[HSE06-D3//r2SCAN+rVV10] CoCp2 adsorbed on bare rutile TiO2(110), adsorbed without dissociation, 0.87/nm² (remark: not checked against measurements; the program warned about an electronic state; the gap nearly closes, so it's sensitive to the cell and method; depends on the slab's thickness): adsorption energy (negative if bound) = -1.00 eV